DFT results

Compound; System; Method; Remark; Result
gas-phase dissociative ionization e⁻ + GaMe(OEt) → Ga(OEt)⁺ + CH3 + 2 e⁻; -; r²SCAN-D4//ωB97X-D3(BJ); not checked against measurements; thermochemical threshold energy at 0 K 9.70 eV
CrB-type YSi; r2SCAN-relaxed structure, c < a < b; HSE06 hybrid DFT; -; "product ρλ of resistivity and mean free path (constant mean free path, along a) 56.6 ×10⁻¹⁶ Ω m²; product ρλ of resistivity and mean free path (constant mean free path, along b) 33.9 ×10⁻¹⁶ Ω m²; product ρλ of resistivity and mean free path (constant mean free path, along c) 8.19 ×10⁻¹⁶ Ω m²; product ρλ of resistivity and mean free path (constant mean free path, from the conductivity's mean over directions) 17.7 ×10⁻¹⁶ Ω m²"
product-side complex on the gas-phase ligand-exchange pathway from MoO2F2 + Al(C2H5)3 to MoO2(C2H5)F + Al(C2H5)2F; multiplicity = 1; ωB97X-D3(BJ); -; "Al-F distance (bond that the reaction forms) 1.79 Å; Al-F Mayer bond order (bond that the reaction forms) 0.63"
the reaction H2* → 2 H* on Rh(111) precovered with 1.3 (Cp) per nm²; 1.57 nm² cell; optB88-vdW//rev-vdW-DF2; "the same calculation in rev-vdW-DF2 missed its lab check on clean surfaces' barriers; the clean surface's cell may differ in width"; energy of the transition state less that on the clean surface, both relative to the gas 0.04 eV
Al(N(CH3)2)2(Me-amd)* → Al(N(CH3)2)2* + Me-amd* on the Al/Sc-terminated Al3Sc(111) surface; Me-amd: N,N'-dimethylacetamidinate; optB88-vdW//rev-vdW-DF2; the same calculation in rev-vdW-DF2 missed its lab check; "activation barrier from the adsorbed reactant 0.33 eV; energy of the transition state relative to the gas-phase reactant -1.61 eV"
polar orthorhombic (Pca21) HfO2; (011) film at -1% biaxial strain; r²SCAN+rVV10; -; "mean Born effective charge of Hf 5.21 e; mean Born effective charge of O -2.60 e"
Al(CH3CH(CH2)CH3)I2 adsorbed on Al-terminated Al3Ta(110); -; detailed balance with unit sticking on RPBE//rev-vdW-DF2; the same calculation in rev-vdW-DF2 missed its lab check on binding energies; "log10 of the desorption rate constant in s⁻¹ (200 °C) 8.8; log10 of the desorption rate constant in s⁻¹ (300 °C) 10.4; log10 of the desorption rate constant in s⁻¹ (400 °C) 11.6"
elementary step SiBrCl2* → SiBrCl* + Cl* over the silicon-terminated (021) facet of C49-phase TiSi2 (axis convention a < c < b); -; harmonic transition-state theory on rev-vdW-DF2; "this method missed its lab check on barriers; the saddle has no imaginary mode on a rigid slab; the barrier may be too low, as DFT didn't follow the whole path"; "log10 of the forward rate constant in s⁻¹ (200 °C) 8.6; log10 of the forward rate constant in s⁻¹ (300 °C) 9.3; log10 of the forward rate constant in s⁻¹ (400 °C) 9.8; log10 of the backward rate constant in s⁻¹ (300 °C, per site at unit coverages) 3.8"